Calculated properties

According to LDA, a Se substitutional on Sb (next to 1 Al and 3 Ga) in ordered Ga0.625Al0.375As0.75Sb0.25 in Pm (1 out of 4) (remark: doubtful: it includes the strain energy of another functional's geometry) has a substitution energy of -0.2 eV.